DFT results

Crystal & Space group & Theory & Energy of mixing ΔE$_{mix}$ (reference states: ZnS and MgS, both in space group P63mc) [meV atom⁻¹] \\
\hline
ordered Mg$_{0.5}$Zn$_{0.5}$S & Pmc2$_{1}$, no. 26 & MACE-MPA-0 (machine-learned potential) & 8.352 \\